Simulation summary

compound	system	theory	remark	migration barrier of the pair of substitutional Zr and a vacancy on Cu sites (along [-101]) [eV]	migration barrier of the pair of substitutional Zr and a vacancy on Cu sites (along [1-21]) [eV]
Zr diffusion along the coincidence-site-lattice interface between Cu(111) and N-terminated WC-structured TaN(0001)	coincidence-site match of 4:3 surface cells, θ = 30°, TaN strain -0.6%, -0.6%	RPBE	the same calculation in r2SCAN missed its lab check; an idealized interface; may depend on the cell's width	1.57	1.57